HSE06 run on C₁₅H₁₅NSe₂ (space group P1̄, no. 2), V_{H} center finished: (+/0) level relative to the valence band maximum = 0.51 eV, (+/0) level's depth below the conduction band minimum = 3.29 eV, (0/-) level relative to the valence band maximum = 3.03 eV, (0/-) level's depth below the conduction band minimum = 0.77 eV
HSE06 run on Ba1 Mg2 O7 Si2 (space group C2/c, no. 15), (001) surface plane, outermost layer MgO, subsurface O, from the bulk band edges finished: conduction band minimum below the vacuum level = 0.6 eV
r2SCAN with HSE06 band edges run on Mg2 Si1 (space group Fm3̄m, no. 225), Cu_{Mg} center, under the most favorable growth conditions for the defect finished: formation energy (charge 0, Fermi level at VBM) = 1.45 eV, formation energy (charge -1, Fermi level at VBM) = 1.50 eV
HSE06 on a learned potential's paths run on Mo1 O4 Zn1 (space group P2/c, no. 13), migration of the oxygen vacancy, ion charge: -2, path: the easiest finished: migration barrier = 1.02 eV
r2SCAN with HSE06 band edges run on wolframite-type InNbO₄, Mg_{In} center finished: (+/0) level relative to the valence band maximum = 0.91 eV, (+/0) level's depth below the conduction band minimum = 3.89 eV, (0/-) level relative to the valence band maximum = 0.93 eV, (0/-) level's depth below the conduction band minimum = 3.88 eV
r2SCAN+rVV10 run on As3 Ba2 Ti1 (space group Cmcm, no. 63), (100) surface plane, outermost layer BaAs, subsurface TiAs finished: average surface stress (fxx + fyy)/2 (positive in tension) = 0.7 N/m
r2SCAN with HSE06 band edges run on Ga1 Lu5 S9 (space group P1̄, no. 2), Er_{Lu} center, on the 2i (0.25, 0.49, 0.01) site finished: number of unpaired non-4f electrons (q = +1) = 1, number of unpaired non-4f electrons (q = 0) = 0.00
r²SCAN run on WRh3 (space group P63/mmc), (0001) surface, ending in WRh3 over WRh3 finished: W surface-atom displacement along the outward normal, referenced to the slab center = -0.15 Å, Rh surface-atom displacement along the outward normal, referenced to the slab center = -0.02 Å
HSE06 run on Cs3 P2 S8 Sm1 (space group P2₁/c, no. 14), (101) surface plane, outermost layer Cs (out of CsS), subsurface half a layer of S, S, S (out of CsS), CsS, 2 P (out of CsP₂S), CsS (out of CsP₂S), Sm, 2 S, Cs (out of CsS), 2 S, half a layer of S, S, S (out of CsS) and 2 S, from the bulk band edges (remark: 4f levels left out) finished: ionisation energy = 5.0 eV
r²SCAN run on NpPt (space group Cmcm), (110) surface, ending in Pt over Np finished: magnetic moment within the atomic spheres of the uppermost Np atoms = 3.75 Bohr magnetons
HSE06 run on F4 Te1 (space group P2₁2₁2₁, no. 19), (102) surface plane, outermost layer F, subsurface half a layer of F, TeF₃ (out of Te₂F₃), F, F, Te₂F₂ (out of Te₂F₃), F, half a layer of F and F, from the bulk band edges finished: ionisation energy = 9.2 eV
r2SCAN with HSE06 band edges run on Ag2 Al2 S3 Se1 (space group C2, no. 5), F_{S} center, Wyckoff position 4c at (0.25, 0.27, 0.7), growth conditions giving the defect its lowest formation energy finished: defect formation energy E^f for a mid-gap Fermi level = 1.54 eV
HSE06 run on Lu2TiO5 (space group Pnma), (001) surface, ending in O over Lu, from the bulk band edges finished: ionisation energy = 7.0 eV
r²SCAN run on B2 Ir3 Sc1 (space group P6/mmm, no. 191), (101̄0) surface plane, outermost layer half a layer of B, subsurface ScIr finished: E_vac − EF = 5.0 eV
HSE06 run on O21 S6 Sb2 (space group P1̄, no. 2), (001) surface plane, outermost layer O, subsurface O and S, from the bulk band edges finished: conduction band minimum below the vacuum level = 3.9 eV
r2SCAN+U+rVV10 run on Cl5 Fe1 Pd1 (space group C2/c, no. 15) finished: NN Fe–Cl separation = 2.15 Å, NN Pd–Cl separation = 2.31 Å
r²SCAN run on wurtzite GaN (space group P63mc), F on N's site next to Sn on Ga's site finished: E_rel (lowest found at r = 3.23 Å, q = +3, zero at the nearest pair) = -0.54 eV, E_rel (lowest found at r = 3.73 Å, q = +3, zero at the nearest pair) = -0.62 eV, E_rel (lowest found at r = 3.74 Å, q = +3, zero at the nearest pair) = -0.62 eV, E_rel (lowest found at r = 4.54 Å, q = +3, zero at the nearest pair) = -0.70 eV
r²SCAN run on Zr2Cr4Si5 (space group Ibam), (101) surface, ending in Si over Zr and Si finished: surface energy = 1.8 J/m2
r2SCAN with HSE06 band edges run on pabstite (BaSnSi₃O₉), Al_{Sn} center (remark: further charges may be stable) finished: (0/-) level relative to the valence band maximum = 1.88 eV, (0/-) level's depth below the conduction band minimum = 3.92 eV
r²SCAN run on G-phase MnAl₁₂, (100) surface plane, outermost layer 4 Al, subsurface MnAl₄ finished: surface energy = 1.2 J/m2
r²SCAN run on Cu1 La1 Ni1 Si2 (space group P4/nmm, no. 129), (001) surface plane, outermost layer half a layer of La, subsurface Ni finished: E_vac − EF = 1.8 eV
HSE06 run on Ir1 O6 Pd1 Sr2 (space group C2/m, no. 12), (100) surface plane, outermost layer Sr, subsurface O, from the bulk band edges finished: ionisation energy = 3.6 eV
r2SCAN+rVV10 with HSE06 band edges run on As1 S3 Sc1 (space group Pnma, no. 62), Nd_{Sc} center, under the most favorable growth conditions for the defect finished: defect formation energy E^f for a mid-gap Fermi level = 1.10 eV
r2SCAN with HSE06 band edges run on SnS2 (space group Fd-3m) finished: p-type Fermi-level pinning energy relative to the valence band maximum = 0.67 eV, n-type pinning energy below the conduction band minimum = -0.78 eV
r2SCAN+U run on CaFe2Sb2(PO4)6 (space group R-3), (0001) surface, ending in Fe over 3 O, from the bulk band edges finished: conduction band minimum below the vacuum level = 5.2 eV
r2SCAN with HSE06 band edges run on Li2 Mg1 Si1 (space group P4̄3m, no. 215), V_{Si} center, under the most favorable growth conditions for the defect (remark: further charges may be stable) finished: formation energy (charge +2, Fermi level at VBM) = 0.86 eV, formation energy (charge +1, Fermi level at VBM) = 1.29 eV, formation energy (charge 0, Fermi level at VBM) = 1.77 eV
r²SCAN run on Ca1 Ir1 Si3 (space group I4mm, no. 107), (100) surface plane, outermost layer Ca1 Ir1 Si3, subsurface Ca1 Ir1 Si3 finished: surface energy = 1.1 J/m2
r²SCAN run on CoPd3Cu2 (space group P4/mmm), (100) surface, ending in half a plane of Pd over CoCu2 finished: Pd surface-atom displacement along the outward normal, referenced to the slab center = -0.04 Å
HSE06 run on Hf2 Ni1 Ru1 Sb2 (space group I4̄2d, no. 122), (101) surface plane, outermost layer half a layer of HfSb, subsurface Ru, HfSb and Ni, from the bulk band edges finished: conduction band minimum below the vacuum level = 3.4 eV
r²SCAN run on Ce1 P2 Rh2 (space group P4/nmm, no. 129), (001) surface plane, outermost layer half a layer of P, subsurface Rh finished: average surface stress (fxx + fyy)/2 (positive in tension) = 2.3 N/m
r2SCAN+rVV10 with HSE06 band edges run on C8H6Cl2O4 (space group Pnma), H vacancy, site 8d at 0.05 0.53 0.73 (remark: further charges may be stable) finished: number of singly occupied orbitals in the 0 charge state = 1
HSE06 run on Si, Se_{Si}-Siᵢ (remark: Se_Si–Si_i(0) has rearranged away from the named sites) finished: spin magnetic moment in the 0 charge state = 0 Bohr magnetons